Simulation summary

wurtzite BeS in No. 186, +1% biaxial strain parallel to (0001)
functional: TASK
calculated energy band gap: 5.0 eV
lab value: unstrained BeS (F-43m): band gap = 5.5 eV

AlInO3 in No. 155
functional: HSE06
calculated energy band gap: 4.3 eV

Al2Pd3NiMg2 in No. 107
functional: LAK
calculated energy band gap: 0.0 eV

Pt2MoWTa4 in No. 38
functional: HSE06
calculated energy band gap: 0.0 eV

Ag3InAu4Sr4 in No. 1
functional: r²SCAN
calculated energy band gap: 0.0 eV

Ga2MgGeN4 in No. 121, constrained to the MgAl2GeN4 lattice
functional: DD-RSH-CAM
calculated energy band gap: 4.3 eV

ordered Hg0.25Zn0.75S in No. 215
functional: DD-r2SCANH
calculated energy band gap: 2.8 eV

Ga4CdP4Se in No. 160, [0001] axis strained by +1%, remaining dimensions unchanged
functional: PBEsol
calculated energy band gap: 1.1 eV